Compound  Symmetry  System  Functional  Remark  ΔE (vs. P3m1 phase) [meV/atom]
CdHgSe2  R3m  -  PET-MAD-S 1.6 (machine-learned potential)  -  -0.60
SiC  P-6m2  -  PET-OMat-S (machine-learned potential)  -  1316
tin germanide SnGe  No. 186  -  r²SCAN+D3(BJ)  doubtful: it includes the strain energy of another functional's geometry  -50.83
mercury magnesium selenide HgMgSe2  No. 160  -  PBE  doubtful: it includes the strain energy of another functional's geometry  8.18
ScAlN2  I41/amd  -  RPBE  -  -8.85
sodium niobium oxide NaNbO2  No. 194  -  PW91  doubtful: it includes the strain energy of another functional's geometry  -570.2
zirconium niobium nitride ZrNbN2  No. 141  -  PBEsol  doubtful: it includes the strain energy of another functional's geometry  -467.3
6H-GeC  -  initial space group P63mc  GFN1-xTB (tight binding)  -  -0.72
intermetallic TiNb  No. 166  -  rev-vdW-DF2  doubtful: it includes the strain energy of another functional's geometry  20.00
CuGaO2  Pna21  -  PBE+D3(BJ)  -  -141.3
CuIn  Pm-3m  -  PBE  doubtful: it includes the strain energy of another functional's geometry  -41.66
indium scandium nitride InScN2  No. 122  -  PBE  doubtful: it includes the strain energy of another functional's geometry  23.73
Zn2SSe  P-4m2  -  PBEsol  doubtful: it includes the strain energy of another functional's geometry  -6.07
15R-ZnS  No. 160  -  PBEsol  -  0.02
SnSi2  I4/mmm  -  MS2  doubtful: it includes the strain energy of another functional's geometry  323.2
CuAu-ordered GaInSb2  No. 115  -  PBEsol  -  -15.19